First-principles data

B-decorated (10-12)[1-210] symmetric tilt grain boundary in hcp Ru, interstitial occupancy, solute areal density of 1.46×10¹⁴ cm⁻²; DFT (r2SCAN); shortest B–Ru interatomic distance 2.03 Å; net atomic charge of the B solute from Bader analysis -0.11 e; Δδn (normal expansion, relative to clean GB) 0.08 Å
interstitial B atom at the (310) boundary of a Σ5 [001] symmetric tilt bicrystal of CsCl-type RuAl, solute coverage 1.18 atoms/nm²; DFT (r2SCAN); shortest B–Ru interatomic distance 2.05 Å; shortest B–Al interatomic distance 2.33 Å; net atomic charge of the B solute from Bader analysis -0.23 e; Δδn (normal expansion, relative to clean GB) 0.05 Å